We ran r2SCAN on stannite CZGS (I4̄2m) and found that its bulk elastic modulus is 83 GPa. When MoTi₃N₄ (Pm3̄m) is calculated with r2SCAN, the net spin moment is 0.00 Bohr magnetons per atom. When Gd3GaO6 (Cmc21) is calculated with r2SCAN, the density ρ is 7.64 g/cm³, the signed distance to the hull of all other phases (positive above) is -9 meV/atom and the cohesion energy is 6.54 eV atom⁻¹. As measured, TlCa (Pm-3m) has a formation enthalpy of -163.2 kJ/mol. When CsCl-type TlCa is calculated with r2SCAN, the formation enthalpy is -0.53 eV atom⁻¹.